Simulation summary

aqueous GeF3-SiH3 + OH⁻ reaction (Ge–Si cleavage, SiGe cluster model), 3 further explicit waters, etchant at 1 mol/L, associative path
functional: LC-ωPBE-D3(BJ)/SMD//B3LYP-D4
remark: this method missed its lab check
Gibbs free energy of the reactant complex relative to the separated reactants at 25 °C: 38.8 kJ/mol
Gibbs free energy of the intermediate (adduct) relative to the separated reactants at 25 °C: -64.5 kJ/mol
Gibbs energy of the second transition state relative to the separated reactants (Ge-O forms, Ge-Si breaks and H transfer, 25 °C): 95.9 kJ/mol
G(product complex) − G(separated reactants) at 25 °C: -90.7 kJ/mol

alpha-alumina [R-3c], substitutional beryllium on the aluminum site (Be_Al), charge -1, Be relaxed off the site, no free-carrier scattering, averaged over directions
functional: HSE06 (partly with r2SCAN force constants) + T-matrix and Boltzmann transport
remark: the same calculation in r2SCAN missed its lab check on dopants that give free carriers; the defect's scattering is probably a little low
lattice thermal conductivity (LTC) with 1 × 10^17 defects/cm^3 at room temperature: 37.3 W m⁻¹ K⁻¹
300 K lattice thermal conductivity at a defect density of 1E18 cm-3: 37.3 W m⁻¹ K⁻¹
phonon contribution to the thermal conductivity at room temperature with 1 × 10¹⁹ defects per cm³: 36.7 W m⁻¹ K⁻¹
lattice thermal conductivity at room temperature for a defect concentration of 1 × 10²⁰ cm⁻³: 32.7 W m⁻¹ K⁻¹
lattice part of the thermal conductivity at room temperature with 1 × 10²¹ defects per cm³: 21.7 W m⁻¹ K⁻¹